Q: What does r2SCAN+rVV10 give for hydroxyl-terminated anatase TiO2(001) (4.7 μ1-OH nm⁻²) after HF adsorption at 3.1 nm⁻² (lateral cell area of 1.28 nm²)?
A: The vacuum level shift relative to the unmodified surface, referenced to the electrostatic potential deep in the slab is -0.13 eV.

Q: What does r2SCAN give for an O atom (bonded to 2 In and 2 Zn; 3.73 Å from the defect) at interstitial H (charge +1; as a hydroxyl; nearest metals In at 2.5 Å, In at 2.7 Å, In at 2.8 Å, Zn at 2.8 Å and In at 2.9 Å) in a-In–Ga–Zn–O with cation ratio In:Ga:Zn = 2:1:2 (remark: such values missed their lab check; a learned potential made the glass; includes a lasting rearrangement of the glass)?
A: The nuclear quadrupole coupling constant C_Q of ¹⁷O is -1.25 MHz and the η (EFG) is 0.56.

Q: What does r2SCAN+rVV10//rev-vdW-DF2 give for the reaction Al(CH3)2(Cp)* → Al(CH3)(Cp)* + CH3* on Al/Ir-terminated IrAl(110) (remark: this method puts whole depositions too far uphill)?
A: The reaction energy at infinite separation of the adsorbed species is -0.24 eV.

Task: estimate the HSE06 result for the complex formed by N on the O site and a F interstitial defect (N_O–F_i) in bixbyite indium oxide (charge -1, spin 1/2, about C1 symmetry, nucleus: In with 1 N at 2.13 Å and 5 O at 2.18 to 2.23 Å, 2.13 Å from the atom with the most spin) (remark: a lower, rearranged state exists; the isotropic part lacks core polarization).
Answer: principal ¹¹⁵In hyperfine coupling constant of smallest magnitude -201 MHz, intermediate-magnitude principal value of the ¹¹⁵In hyperfine tensor -202 MHz and largest-magnitude principal value of the ¹¹⁵In hyperfine tensor -207 MHz

Q: What does rev-vdW-DF2 give for the reaction Ni(tmeda)Cl* → Ni(tmeda)* + Cl* on Ni/Si-terminated NiSi(111) (tmeda: tetramethylethylenediamine) (remark: this method missed its lab check; no saddle, as the path falls straight to the products)?
A: The energy barrier of the proposed pathway from the adsorbed reactant is 0.00 eV.

Task: estimate the a mean-field microkinetic model on rev-vdW-DF2 (worse than guessing on published processes) result for thermally activated atomic layer deposition of Ni2Si via a NiCl2–SiH2I2 pulse sequence on (100)-oriented, nickel-terminated δ-Ni2Si (unit cell with b < a < c) (doses: 10 Pa for 2 s then 100 Pa for 10 s, with 5 s purges) (remark: this model missed its lab check; growth from the precursor alone may be false; some by-products' volatility is assumed; saturation is unsure, as dense layers rebuild the surface; by-products leave only because the model's crowding weakens their binding; self-limited growth, off the film's composition; the amount may depend on the film's assumed reach; growth may be false, as a reactant would probably just condense).
Answer: net areal density of Ni atoms added per cycle at 100 °C 15 atoms/nm² and net areal density of Si atoms added per cycle at 100 °C 31 atoms/nm²

Task: estimate the r2SCAN+rVV10 result for an F atom (bonded to Si of the surface; one of 2 alike) of reacted SF6 (split into F4S (with no bond to the surface) and 2 × F (on Si)) on H–Si(100)(2×1) with one Si–H bond per dimer atom (adsorbate coverage of 0.85 per nm²) (remark: other products may be lower).
Answer: distance from adsorbate F to the bonded surface Si atom 1.60 Å and height along the surface normal, measured from the adsorbate-free slab's topmost heavy atom 1.2 Å

Q: What does rev-vdW-DF2 give for an ordered monolayer of the thiol C4H10S (R-SH → RS* + ½ H2, R = butyl) on bare Rh(111) surface (4.02 molecules/nm², 1 per cell) (remark: this kind of calculation missed its lab check)?
A: The adlayer thickness from the outermost atom of the uncoated surface to that of the adsorbates, disregarding hydrogen is 5.4 Å.

Q: What does r2SCAN give for an O atom (bonded to 1 In and 2 Ga at 1.84 to 2.20 Å) in a-In–Ga–Zn–O with cation ratio In:Ga:Zn = 4:2:3 (pristine structure from quench run 3) (remark: such values missed their lab check; a learned potential made the glass)?
A: The nuclear quadrupole coupling constant C_Q of ¹⁷O is 4.97 MHz and the η (EFG) is 0.87.

Q: What does HSE06 on r2SCAN geometries give for an O atom (neighbours Ga at 1.86 Å (which has 4 O), Zn at 1.97 Å (4 O), Zn at 2.01 Å (4 O), Zn at 2.34 Å (4 O); 1.54 Å from the defect) at an O vacancy (charge +2; the missing O was bonded to 2 Ga and 2 Zn; nearest metals Zn at 1.6 Å, Zn at 2.1 Å, Ga at 2.4 Å, Ga at 2.9 Å and Zn at 3.1 Å) in amorphous Ga-Zn oxide (Ga:Zn = 1:2) (remark: such values missed their lab check; a learned potential made the glass; includes a lasting rearrangement of the glass)?
A: The nuclear quadrupole coupling constant C_Q of ¹⁷O is 4.39 MHz and the η (EFG) is 0.49.

Task: estimate the scalar-relativistic r2SCAN result for a pair of neutral He and Si atoms in vacuum (lowest-energy state found, zero impact parameter, as a function of c.m. collision energy) (remark: not checked against measurements).
Answer: distance of closest approach r0 at E = 1000 eV 0.1648 Å and distance of closest approach r0 at E = 3000 eV 0.0822 Å

Q: What does r2SCAN give for a random zinc-blende Cd0.5Mg0.5Te alloy?
A: The lattice constant a is 6.511 Å, the average cadmium-tellurium bond length is 2.839 Å and the average magnesium-tellurium bond length is 2.800 Å.

Task: estimate the PBE0-D3(BJ)//ωB97X-D3(BJ) result for the gas-phase reaction SiCl3(CH2CH2CH3) + SiH(NH2)3 → SiHCl2(CH2CH2CH3) + SiCl(NH2)3 (second reactant: a molecular model of a hydride on nitride; surface modeled: silicon nitride) (remark: not checked against measurements).
Answer: ΔHr(T = 298 K) -17.8 kJ mol⁻¹

Task: estimate the r2SCAN with HSE06 band edges + a polaron self-interaction correction result for Al on Si's site in Si2CN4 (space group Aea2) (remark: the host's gap may be too narrow; this method missed its lab check).
Answer: (0/-) CTL above the VBM 1.35 eV and (0/-) CTL below the CBM 4.42 eV

Q: What does r2SCAN on HSE06 geometries give for Ni on the Si site (Ni_Si) in 4H-silicon carbide (4H polytype, charge 0, spin 1, on the hexagonal site of Si, about Cs symmetry, nucleus: C with 3 Si at 1.87 to 1.91 Å and 1 Ni at 1.95 Å, 1.95 Å from the atom with the most spin, mean of 2 alike) (remark: in a test radical the isotropic part was over 25% off the all-electron value)?
A: The isotropic ¹³C hyperfine coupling constant is 7.52 MHz and the ¹³C anisotropic hyperfine parameter b (A∥ = a + 2b) is -3.57 MHz.

Task: estimate the r2SCAN result for N bound to the Si vacancy in titanium monosilicide (TiSi) (space group Pnma) (N adjacent to 5 Ti).
Answer: shortest N-Ti interatomic distance 1.91 Å and d(N–V_Si) with the vacancy at the nearest ideal Si site 0.80 Å